First-principles data

PET-OMat-S (machine-learned potential) gives RuCo2MnNi4 (P-4m2) a frequency of the lowest Γ-point optical mode (negative values denote imaginary frequencies) of 139.3 1/cm.